Calculations on CuPuCl6 in C2/m with r2SCAN+U+rVV10 yield a saturation magnetization of 0.17 T. Calculations on Na3MnCr2Te6 in C2/m with r2SCAN+rVV10 yield a saturation magnetization of 0.37 T and a degree of spin polarisation at the Fermi energy of 92 %. With r2SCAN+U, we obtain for CsCo2PuBr8 in R-3 a saturation magnetization of 0.028 T. With r2SCAN, we obtain for ScFe6In6 in Immm a saturation magnetization of 0.77 T and a degree of spin polarisation at the Fermi energy of -37 %. With r2SCAN, we obtain for FrK2PtO2 in Pnnm a saturation magnetization of 0.077 T. With r2SCAN, we obtain for Sr2TiRuO6 in P4/mmm a saturation magnetization of 0.19 T and a degree of spin polarisation at the Fermi energy of -97 %. Calculations on Fr2LiCr3F12 in R-3m with r2SCAN+U yield a saturation magnetization of 0.38 T. With r2SCAN, we obtain for Ni4RhPt4 in I4/mmm a saturation magnetization of 0.62 T and a degree of spin polarisation at the Fermi energy of -65 %.